Computed values

We ran r²SCAN on PbMn7O12 (Im-3) and found that its volume is 10 Å³/atom. We ran r2SCAN+rVV10 on Bi2OS2(100) surface (C2/m) and found that its surface energy is 0.2 J/m2. We ran r2SCAN+rVV10 on ordered Mg0.25Zn0.75S (P-43m) and found that its formation energy is -1.1 eV/atom. We ran LDA on cubic antiperovskite Ca3AuN (compare: mixture) and found that its calculated band gap in LDA is 0.00 eV. When Y3Zr2Sb3 (P63/mcm) is calculated with r2SCAN+rVV10, the density is 6.76 g/cm³, the energy above competing phases is 31 meV/atom, the cohesive energy is 5.22 eV/atom and the states at Fermi level is 0.52 per eV per atom. When La3O3S (R-3) is calculated with r²SCAN, the volume is 21 Å³/atom. We ran Meep, on r2SCAN on Ca2Pd4In3 (C2/m) and found that its wire-grid extinction ratio at 365 nm is 17.6 dB and its wire-grid transmittance at 365 nm is 62 %. When LaSb3S6 (P21/m) is calculated with r2SCAN+rVV10, the density is 4.52 g/cm³, the energy above competing phases is 4 meV/atom and the cohesive energy is 3.98 eV/atom. When Sr5Bi2O2 (P4/mmm) is calculated with r2SCAN's bands fitted to HSE06's (with spin-orbit coupling), the band gap of the bands used, in HSE06 with spin-orbit coupling is 0.63 eV. We ran r²SCAN on Hf2TiN (Immm) and found that its net magnetic moment is 0.0 μB/atom. When TiV2O4 (Fd-3m) is calculated with HSE (remark: without scattering by spins), the lattice thermal conductivity along a at 300 K by the Boltzmann equation in HSE06 is 28.95 W/(m K), the lattice thermal conductivity along b at 300 K by the Boltzmann equation in HSE06 is 28.95 W/(m K), the lattice thermal conductivity along c at 300 K by the Boltzmann equation in HSE06 is 28.95 W/(m K), the mean lattice thermal conductivity with one isotope of each element at 300 K by the Boltzmann equation in HSE06 is 29.18 W/(m K) and the lattice thermal conductivity in its best direction at 300 K by the Boltzmann equation in HSE06 is 28.95 W/(m K). We ran r²SCAN on SrPd8Cu4 (I4/mmm) and found that its volume is 15 Å³/atom. When PaSc (P-6m2) is calculated with r2SCAN+rVV10, the width of the hyperbolic range of photon energy is 0.00 eV, the chroma C* is 6, the lightness L* is 85, the redness a* is 5, the yellowness b* is 3 and the least plasma energy over polarisations is 4.37 eV. We ran Boltzmann equation in the hybrid HSE06 on BeZnGe2Sb4 (I-42m) and found that its share of the lattice thermal conductivity that is tunnelling between modes at 300 K by the Boltzmann equation in HSE06 is 0.26 % and its mean width of the phonons, as a share of their frequency, at 300 K by the Boltzmann equation in HSE06 is 0.50 %. When BaYCuS3(011) surface (Cmcm) is calculated with r2SCAN+rVV10, the surface energy is 0.7 J/m2. We ran r²SCAN on Cu3AlSe4 (I-42m) and found that its phonon-limited resistivity at 300 K along the best direction in r2SCAN, with any correction for spin-orbit coupling is 37.49 μΩ cm. When ordered Hf0.5Ti0.5B2(10-13) surface (P6/mmm) is calculated with r²SCAN, the surface energy is 3.5 J/m2. When GeMoO4 (C2/m) (temperature: 300) is calculated with HSE, the share of the heat-carrying phonons' scattering that is by four-phonon collisions at 300 K by the Boltzmann equation in HSE06 is 2.2 % and the free path beyond which half of the heat is carried at 300 K by the Boltzmann equation in HSE06 is 53.4 nm. When Sr4GaSi3 (Pmm2) is calculated with linear response in r2SCAN, the electron-phonon coupling λ is 0.19. When YCu6O8I (Fm-3m) is calculated with r²SCAN, the calculated band gap is 0.0 eV. When TiNiGa (P-62m) is calculated with r2SCAN, intrinsic part, bands filled at 300 K (remark: without its moments), the spin Hall conductivity in r2SCAN with the spin along its own flow is 28 ħ/e S/cm and the spin Hall conductivity in r2SCAN is 3 ħ/e S/cm. When ordered CdTe0.8Se0.2 (I-4) (start: r²SCAN, carriers: electrons) is calculated with G0W0@r2SCAN, the electron mass by G0W0, in the lightest direction is 0.11 mₑ, the electron mass by G0W0, in the heaviest direction is 0.11 mₑ, the assured density-of-states mass of the electrons by G0W0 is 0.10 mₑ, the complexity factor of the electrons by G0W0 is 0.9 and the assured complexity factor of the electrons by G0W0 is 0.9. We ran Ziman's formula (on r2SCAN's electron-phonon coupling, with PBEsol's spin-orbit correction) on Hf3CN2 (Immm) and found that its rise of the phonon-limited resistivity with temperature at 300 K in r2SCAN, with any correction for spin-orbit coupling is 0.442 % per K. When Zr6MnZn5 (P4/mmm) is calculated with r²SCAN (remark: the magnetic order is undecided), the largest atomic moment is 3.39 μB, the magnetisation is 0.00 T, the size of the spin polarisation at Fermi level is 0.00 % and the lead of parallel spins over the best other order is -1 meV per magnetic atom.